DFT results

Within r²SCAN, GeC (space group P-6m2) is found to have a mass density of 6.319 g/cm3, a mean nearest-neighbour (NN) spacing of 2.237 Å, a cell length a of 3.056 Å, a c-axis length of 2.750 Å and a shortest distance between germanium and a neighbouring atom of 2.237 Å. Within PET-OMat-S (machine-learned potential), PdPtGe (space group F-43m) is found to have a lowest zone-center optical phonon frequency (negative if imaginary) of 143.8 cm^-1. ordered Hg0.25Mg0.75S (space group P-4m2) was studied in rSCAN (remark: without LO-TO splitting), where its highest Γ-point phonon frequency equals 394 cm^-1. Within GW (G₀W₀@HSE06), MgCdHgZnTe4 (space group Pm) is found to have a calculated VBM–CBM gap of 1.80 eV. YSbV2O8 (space group I-4m2) was studied in PBEsol, where its lowest zone-center optical phonon frequency (negative if imaginary) equals -47.27 cm^-1, its mean electronic dielectric constant ε∞ equals 5.674, its mean long-wavelength refractive index equals 2.382 and its refractive index difference ne − no equals 0.356. Pd3Ga2B (space group Pmm2) was studied in r²SCAN, where its mass density equals 9.356 g/cm3, its mean nearest-neighbour (NN) spacing equals 2.417 Å, its cell length a equals 2.874 Å, its b-axis length equals 3.177 Å, its c-axis length equals 9.126 Å and its mean radius of the first coordination shell around the palladium site equals 2.617 Å. CuInSn (space group P21/m) was studied in PBEsol, where its electron-phonon resistivity at 300 K equals 12.2 μΩ cm. ordered Ga0.5Al0.5P0.5Sb0.5 (space group P-4m2) (at 1.5 GPa) was studied in PBEsol (remark: without LO-TO splitting), where its highest Γ-point phonon frequency equals 404 cm^-1. W4Rh (space group I4/m) was studied in PBEsol (remark: without LO-TO splitting), where its highest Γ-point phonon frequency equals 195 cm^-1. ZrNiCuAl (space group F-43m) was studied in HLE17, where its density of electronic states g(E) within roughly 0.2 eV on either side of the Fermi level equals 0.390 states/eV per atom and its mean magnitude of the group velocity on the Fermi surface equals 3.766 10⁵ m/s. Within HSE06, WAlO4 (space group C2/m) (+3% shear strain between [100] and [010]) (remark: without LO-TO splitting) is found to have a highest Γ-point phonon frequency of 909 cm^-1. ordered Al0.8Ga0.2N (space group Immm) (-2.4% biaxial strain in the (001) plane) was studied in r²SCAN (remark: without LO-TO splitting), where its highest Γ-point phonon frequency equals 822 cm^-1. CsAuS2 (space group P4/mbm) was studied in PBEsol, where its bulk modulus K equals 26 GPa. ordered Mg0.5Zn0.5S0.5Se0.25Te0.25 (space group Pm) was studied in PET-OMat-S (machine-learned potential), where its V/N equals 24.9 Å^3/atom. VNb2CN2 (space group I4/mmm) was studied in PBEsol, where its C33 equals 391.1 GPa, its C44 equals 113.1 GPa, its νH equals 0.258, its longitudinal sound velocity vl (polycrystalline) equals 7.943 km/s, its transverse sound velocity vt of the polycrystalline aggregate equals 4.537 km/s and its Debye temperature ΘD from the average sound velocity equals 693.7 K. Within r²SCAN+D3(BJ), HfSn2S3Se3 (space group R3) (on the lattice of TiSn2S3Se3) (remark: without LO-TO splitting) is found to have a highest Γ-point phonon frequency of 326 cm^-1.